Calculated properties

compound, system, method, remark, min. d(O···O) between adsorbate and surface [Å], "z(Mo, precursor) − z(top heavy atom, undisturbed layer) [Å]", sum of the Bader net atomic charges over the adsorbed molecule [e]
a-SiO₂ with a surface OH coverage of 4.1 per nm², "Mo(CO)6 adsorbed on a full inhibitor layer of trimethoxy(phenyl)silane (bound by SiPh(OMe)3 + H* → SiC8H11O2* + CH4O; 2.1 per nm²), less one molecule per cell,, 1.45 nm² cell", r2SCAN+rVV10, one patch of a glass that a learned potential made; the reference layer relaxed to a lower form; the slab has a lower form, 2.86, -1.4, -0.03